I4/mmm In(110) on P63mc AlN(10-10), fit 2 by r2SCAN+rVV10 with HSE06 band edges (remark: this method failed a lab check: a barrier's change between two metals on one substrate) => electron barrier height 2.72 eV, hole barrier height 2.92 eV
trigonal CuBeAlSi₂S₇ (P3₁) by r2SCAN, harmonic => lowest Γ-point optical phonon frequency (r2SCAN, negative if imaginary) 45 cm⁻¹, r2SCAN wavenumber of the highest optical mode at Γ excluding the non-analytical term 632 cm⁻¹, lowest r2SCAN vibrational frequency among modes that double the unit cell (negative for an imaginary mode) 25 cm⁻¹, softest unstable phonon frequency calculated with the r2SCAN functional (negative, or 0 if there is none) 0 cm⁻¹, maximum phonon frequency (r2SCAN) 636 cm⁻¹, ⟨ωph⟩ (r2SCAN) 298 cm⁻¹
trigonal MgBr₂(0001) grown on cubic MgS(100) by r2SCAN+rVV10 => work of separation (WoS) 0.210 J m-2, shortest distance across the interface 3.58 Å, interface dipole barrier -0.0931 eV
R-3m Ca2PI(10-14) on F-43m GaAs(110) by r2SCAN+rVV10 => work of separation (WoS) 0.525 J m-2, shortest distance across the interface 2.42 Å, interface dipole barrier -1.01 eV
orthorhombic YCrO₃(100)/cubic C(100) heterostructure by r2SCAN+rVV10 with HSE06 band edges => valence band offset of YCrO₃ with respect to C -1.05 eV, conduction band offset of YCrO₃ with respect to C -1.92 eV
junction between InAs and In₀.₅Al₀.₅As₀.₈₁₂₅Sb₀.₁₈₇₅ grown on AlSb(001) by HSE06 + SOC => conduction band offset of In₀.₅Al₀.₅As₀.₈₁₂₅Sb₀.₁₈₇₅ with respect to InAs 0.614 eV, valence band offset of InAs with respect to In₀.₅Al₀.₅As₀.₈₁₂₅Sb₀.₁₈₇₅ -0.00267 eV, calculated band gap Eg of InAs 0.175 eV, calculated band gap Eg of In₀.₅Al₀.₅As₀.₈₁₂₅Sb₀.₁₈₇₅ 0.787 eV
orthorhombic KY₃ThCoNi₂C₉ (Pmn2₁) by r2SCAN => bulk elastic modulus 101 GPa
P63/mmc V2AlC(10-10) on P42/mnm GeO2(100) by r2SCAN+rVV10 (remark: this method failed a lab check: work of separation) => work of separation (WoS) 2.19 J m-2